Simulation summary

At the r2SCAN level, Tl₂ZnF₄ [#139] shows a direction-averaged hole mass mh (harmonic mean) of 1.631 m_e.
At the AM05 level, ordered Mg₀.₂Cd₀.₂Hg₀.₆Te [#44] (remark: doubtful: the gap is so narrow that the bands may be inverted) shows a direction-averaged hole mass mh (harmonic mean) of 0.066 m_e.
At the r2SCAN level, LiLuTe2 [P-3m1] shows a direction-averaged hole mass mh (harmonic mean) of 0.315 m_e.
At the r2SCAN level, HfSi₂C₃ [#44] shows a direction-averaged hole mass mh (harmonic mean) of 0.904 m_e.